Computed values

| compound | symmetry | case | functional | remark | E$_{surf}$ [J m-2] | experimental value |
|---|---|---|---|---|---|---|
| MnFeAl | P63/mmc | (11-23) surface | r2SCAN | perhaps lowered by a distortion | 1.94 | - |
| Sn$_{3}$Te$_{2}$S | P-3m1, No. 164 | (10-11) slab | r2SCAN+rVV10 | perhaps lowered by a distortion | 0.31 | - |
| Hf-Cu compound Hf$_{3}$Cu$_{4}$ | I4/mmm, No. 139 | (112) slab | r2SCAN | - | 2.00 | - |
| Ba2CaB6O12 | R-3 | (10-11) surface | r2SCAN+rVV10 | - | 0.68 | - |
| molybdenum manganese boride Mo$_{3}$Mn$_{3}$B$_{8}$ | Pmm2, No. 25 | (015) slab | r2SCAN | - | 2.21 | - |
| NH$_{4}$HCO$_{2}$ | Pc, No. 7 | (110) slab | r2SCAN+rVV10 | - | 0.27 | - |
| MgSb2O6 | P42/mnm | (100) surface | r2SCAN | - | 1.47 | - |
| Co-Ga compound CoGa$_{2}$ | P4/mmm, No. 123 | (111) slab, nonmagnetic calculation | r2SCAN+rVV10 | - | 1.56 | - |
| lithium scandium oxide LiSc$_{4}$O$_{5}$ | I4/m, No. 87 | (110) slab | r2SCAN | - | 1.42 | - |
| alpha-quartz SiO$_{2}$ | - | (01-11) slab | r2SCAN+rVV10 | - | 1.37 | SiO2 (quartz, P3121): mean surface energy 0.78 J/m² (powder) |
| barium oxide BaO$_{3}$ | P-42$_{1}$m, No. 113 | (201) slab, a different cut | r2SCAN | may be polar | 0.68 | - |
| HgAs$_{2}$O$_{6}$ | P-31m, No. 162 | (10-11) slab | r2SCAN | - | 0.79 | - |
| Li2MgGeO4 | Pmn21 | (010) surface | r2SCAN | - | 0.55 | - |
| strontium neodymium ruthenium oxide Sr$_{2}$NdRuO$_{6}$ | Pc, No. 7 | (001) slab | r2SCAN | may be polar | 1.12 | - |
| ordered Mg$_{0.25}$Hg$_{0.5}$Cd$_{0.25}$Te | I-42m, No. 121 | (102) slab | r2SCAN+rVV10 | - | 0.34 | - |
| sodium barium nitride NaBa$_{2}$N | R3m, No. 160 | (01-15) slab | r2SCAN | - | 0.22 | - |